We ran LAK on W2V2STe7 (P3m1, no. 156) (+2% biaxial strain in the (0001) plane) and found that its magnetization M is 0.17 Bohr magnetons per atom.
When Ca2MnI6 (P-31m, no. 162) is calculated with r²SCAN+rVV10, the magnetization M is 0.56 Bohr magnetons per atom.
We ran hybrid DFT (HSE06) on Ag2RuBr6 (R-3, no. 148) and found that its magnetization M is 0.22 Bohr magnetons per atom.
We ran DFT (r2SCAN) on CeCoNiBi2 (P4/nmm, no. 129) (remark: doubtful) and found that its magnetization M is 0.05 Bohr magnetons per atom.
When VCo4Ga3 (Cmcm, no. 63) (at 5 GPa) is calculated with DFT-PBEsol, the magnetization M is 0.25 Bohr magnetons per atom.
We ran DFT (r2SCAN) on SnSiFe6Ge4 (P6/mmm, no. 191) and found that its magnetization M is 0.98 Bohr magnetons per atom.
When ZnCuAl4O8 (F-43m, no. 216) (at 8 GPa) is calculated with DFT (r2SCAN), the magnetization M is 0.07 Bohr magnetons per atom.
We ran DFT (r2SCAN) on Ni4Pd3 (I4/mmm, no. 139) and found that its magnetization M is 0.56 Bohr magnetons per atom.
When CoGaGe (P4/nmm, no. 129) (+2.4% biaxial strain in the (001) plane, other dimensions held) is calculated with DFT (LDA) (remark: doubtful: the smearing may have much effect on the result), the magnetization M is 0.09 Bohr magnetons per atom.
When SrMnNiGe2 (F222, no. 22) (I-4m2 order) is calculated with hybrid DFT (HSE06), the magnetization M is 0.73 Bohr magnetons per atom.
We ran DFT-PBEsol on TiMnFePt (Pmmm, no. 47) (-1.2% uniaxial strain along [001]) and found that its magnetization M is 1.07 Bohr magnetons per atom.
When SrRuTeO6 (P312, no. 149) (-2.25% biaxial strain in the (0001) plane) is calculated with SCAN, the magnetization M is 0.22 Bohr magnetons per atom.